First-principles data

HfNbV2O8 (Cm), scandium substituting for vanadium (6-fold site), site fraction 1/6 | r2SCAN+rVV10 | electronic density of states near the Fermi level (within about 0.4 eV): 0.060 states/eV per atom | spin polarisation near the Fermi level: 98.61 % | total magnetic moment per cell: 7 μB | highest spin moment of any atom: 1.276 μB
TaFe2Ni9 (P4/mmm) | r2SCAN | electronic density of states near the Fermi level (within about 0.4 eV): 0.554 states/eV per atom | spin polarisation near the Fermi level: -50.38 % | highest spin moment of any atom: 3.316 μB
Hf3VC4 (Pm-3m), neutral carbon vacancy (next to 6 Hf), 32-atom supercell | r2SCAN+SOC | electronic density of states near the Fermi level (within about 0.4 eV): 0.389 states/eV per atom
PdPtPTe3 (C2/m) | optB88-vdW | electronic density of states near the Fermi level (within about 0.4 eV): 0.410 states/eV per atom
BaIrGe (P213), Ca substituting for Ba, 1 in 8 | HSE06 | electronic density of states near the Fermi level (within about 0.4 eV): 0.417 states/eV per atom
6R-tantalum diselenide, antimony substituting for selenium (site 2 of 4), site fraction 1/16 | r2SCAN+D3(BJ) | electronic density of states near the Fermi level (within about 0.4 eV): 0.538 states/eV per atom
ordered Ba0.5Sr0.5Ga3In (P4mm) | PBEsol (remark: doubtful) | electronic density of states near the Fermi level (within about 0.4 eV): 0.310 states/eV per atom
YRhPt (C2/m) | r2SCAN+SOC | electronic density of states near the Fermi level (within about 0.4 eV): 0.698 states/eV per atom
Ti4BiN2S (P-6m2), tin substituting for titanium (site 1 of 2), site fraction 1/16 | r2SCAN | electronic density of states near the Fermi level (within about 0.4 eV): 0.512 states/eV per atom
Ti2Co2Cu2GaAl (P-4m2) | LDA | electronic density of states near the Fermi level (within about 0.4 eV): 0.774 states/eV per atom
neptunium trihydride (P-3m1), lanthanum substituting for neptunium, site fraction 1/12 | PBEsol | electronic density of states near the Fermi level (within about 0.4 eV): 1.041 states/eV per atom | spin polarisation near the Fermi level: 7.91 % | total magnetic moment per cell: 3.702 μB | highest spin moment of any atom: 2.767 μB
NiPdPt6Ge4 (Pm) | optB88-vdW | electronic density of states near the Fermi level (within about 0.4 eV): 0.353 states/eV per atom
Co2AuCu3Sn6 (P312) | PBEsol | electronic density of states near the Fermi level (within about 0.4 eV): 0.519 states/eV per atom
HfTiSi (Pnma), neutral titanium interstitial, 24-atom supercell | r2SCAN | electronic density of states near the Fermi level (within about 0.4 eV): 0.798 states/eV per atom
Pt4Cu2Al9 (P3m1), mercury substituting for aluminum (site 6 of 9), site fraction 1/27 | r2SCAN | electronic density of states near the Fermi level (within about 0.4 eV): 0.187 states/eV per atom
Zr3Au2In (P4/mmm), neutral zirconium vacancy (next to 8 Au and 4 Zr), 24-atom supercell | r2SCAN | electronic density of states near the Fermi level (within about 0.4 eV): 0.844 states/eV per atom
CoCu6Al3 (P3m1) | LAK | electronic density of states near the Fermi level (within about 0.4 eV): 0.321 states/eV per atom | spin polarisation near the Fermi level: -15.19 % | highest spin moment of any atom: 1.571 μB
La3ScO (Pm-3m) | r2SCAN+SOC | electronic density of states near the Fermi level (within about 0.4 eV): 0.943 states/eV per atom
Zr4AgZn (P4/mmm) | r2SCAN | electronic density of states near the Fermi level (within about 0.4 eV): 0.716 states/eV per atom
TiSnSe4 (P-1) | TM (remark: doubtful: the cell's symmetry or starting geometry may have kept it from a lower structure) | electronic density of states near the Fermi level (within about 0.4 eV): 0.323 states/eV per atom
MgTi2Nb (P4/mmm), zirconium substituting for titanium, site fraction 1/16 | PBEsol | electronic density of states near the Fermi level (within about 0.4 eV): 1.255 states/eV per atom
LaZrSi (P4/nmm) | PBEsol | electronic density of states near the Fermi level (within about 0.4 eV): 1.150 states/eV per atom
Hf3Te2 (I4/mmm) | HSE06 | electronic density of states near the Fermi level (within about 0.4 eV): 0.397 states/eV per atom
Ti5MoZn4 (P4/mmm), neutral Mo-on-Ti antisite (site 3 of 3), 40-atom cell | HSEsol | electronic density of states near the Fermi level (within about 0.4 eV): 0.495 states/eV per atom
Ti12AgZn3 (P4/mmm), neutral Zn vacancy (site 2 of 2), 32-atom cell | r2SCAN+SOC | electronic density of states near the Fermi level (within about 0.4 eV): 1.339 states/eV per atom
Pd3Ni3Ge2Si (P31m) | r2SCAN+rVV10 | electronic density of states near the Fermi level (within about 0.4 eV): 0.285 states/eV per atom
MgSc2Pd4Sn (R-3m), neutral scandium antisite on the palladium site (next to 3 Mg, 6 Pd, 4 Sc and 1 Sn), 32-atom supercell | PBEsol | electronic density of states near the Fermi level (within about 0.4 eV): 0.538 states/eV per atom
TaW3S5Se3 (P3m1) | HSE06+D3(BJ) | electronic density of states near the Fermi level (within about 0.4 eV): 0.154 states/eV per atom
ordered Sn0.25Si0.75 (Pm), antimony substituting for tin (site 3 of 3), site fraction 1/6 | HSE06 | electronic density of states near the Fermi level (within about 0.4 eV): 0.180 states/eV per atom
WC-type VN (P-6m2) | r2SCAN | electronic density of states near the Fermi level (within about 0.4 eV): 0.196 states/eV per atom
IrPdZnSn (I-4m2), neutral zinc antisite on the iridium site, 32-atom supercell | rev-vdW-DF2 | electronic density of states near the Fermi level (within about 0.4 eV): 0.431 states/eV per atom
Nb2Ru7Al5 (P2/m), neutral niobium antisite on the aluminum site (next to 6 Al and 8 Ru), 28-atom supercell | r2SCAN (remark: doubtful: the average over energy may be far from the value at the Fermi level itself, and can even change the other way) | electronic density of states near the Fermi level (within about 0.4 eV): 0.383 states/eV per atom